When Nb/NiSi(010) (single adatom, clean surface, Pnma setting with b shortest) is calculated with r2SCAN+rVV10 (remark: the thin slab distorts; the surface is metastable, as it has a lower form), the adatom–Si bond length (shortest) at the lowest-barrier diffusion transition state is 2.41 Å, the zTS − z_top(clean) for the lowest-barrier hop is 1.51 Å, the Bader charge at the saddle point for the most favorable hop is 0.66 e and the abs(μ_spin) on the adatom (Hirshfeld, easiest-hop saddle) is 2.02 Bohr magnetons.